Simulation summary

With r2SCAN meta-GGA, we obtain for a Ga atom (bonded to 5 O; 4.00 Å from the defect) at interstitial H (charge -1; as a hydroxyl; nearest metals Ga at 2.4 Å, Zn at 2.7 Å, Ga at 2.7 Å, Ga at 3.0 Å and Zn at 3.1 Å) in amorphous gallium-zinc oxide (2:1 Ga:Zn) (remark: not checked against measurements; a learned potential made the glass; metals trap two of the electrons; without the cell's charged background, about 0.2 eV higher per unit of positive charge; with the core hole its sign may differ) an initial-state chemical shift of the Ga 1s binding energy from its mean in the defect-free film of 0.12 eV and an initial-state Ga 1s core-level shift (CLS) from the same atom's binding energy in the pristine structure of -0.33 eV.
With LAK on r2SCAN geometries, we obtain for an O atom (bonded to 4 In and 1 Zn; to 3 In and 1 Zn without the defect; 3.10 Å from the defect) at an O vacancy holding two H (charge +2; as one H on metal and a hydroxyl; the missing O was bonded to 4 In; nearest metals In at 2.1 Å, In at 2.3 Å, In at 2.3 Å, In at 2.6 Å and Ga at 3.5 Å) in a-InGaZnO (In:Ga:Zn = 3:1:2) (remark: such values missed their lab check; a learned potential made the glass) a ¹⁷O quadrupole coupling C_Q (eQV_zz/h) of 1.83 MHz.